When Mo on C's site in 4H-SiC (space group P63mc) (4H polytype, hexagonal (h) C site, neutral, Mo relaxed off the site, like an interstitial beside a vacancy, 1e20 defects/cm³) is calculated with r2SCAN + T-matrix and Boltzmann transport (remark: this method missed its lab check), the mean phonon-defect scattering rate τ⁻¹ at 2 THz from the force-constant perturbation V_K alone is 0.32 ns⁻¹, the mean phonon-defect scattering rate τ⁻¹ at 3 THz from the force-constant perturbation V_K alone is 1.7 ns⁻¹, the mean phonon-defect scattering rate τ⁻¹ at 4 THz from the force-constant perturbation V_K alone is 6.1 ns⁻¹, the mean phonon-defect scattering rate τ⁻¹ at 6 THz from the force-constant perturbation V_K alone is 64 ns⁻¹, the mean phonon-defect scattering rate τ⁻¹ at 8 THz from the force-constant perturbation V_K alone is 200 ns⁻¹ and the mean phonon-defect scattering rate τ⁻¹ at 12 THz from the force-constant perturbation V_K alone is 160 ns⁻¹.